Simulation summary

reaction Al(C2H5)* → Al* + C2H5* on Al/Cu-terminated θ-CuAl2(101) by harmonic transition-state theory on optB88-vdW//rev-vdW-DF2 (remark: the same calculation in rev-vdW-DF2 missed its lab check on barriers) -> log10(kf/s⁻¹) at 200 °C 4.1, log10(kf/s⁻¹) at 300 °C 5.5, log10(kf/s⁻¹) at 400 °C 6.5, common logarithm of the rate constant of the back reaction in s⁻¹ per site, at 300 °C and unit coverages 6.4